Simulation summary

PBE predicts that La5Pb3Br in P63/mcm has a volume of 32.7 Å³/atom.

r2SCAN gives Ni2In-type calcium dihydride a ρ of 2.10 g/cm^3, a ΔE vs. competing phases of 61 meV per atom and a crystal binding energy relative to isolated atoms of 2.86 eV/atom. Measurements on CaH2 (Pnma) find a density of 1.9 g/cm³ (298 K) and a cohesive energy of 2.75 eV per atom.